Experiment gives undoped Mo3Te4 (hR15, R-3) a band gap of 0 eV (a metal, no gap). Within LMBJ, Cr substituting for Mo in Mo3Te4 (space group R-3) (1 in 12) is found to have a theoretical largest gap near EF of 0.686 eV and a theoretical E_LUMO − E_HOMO of 0.046 eV.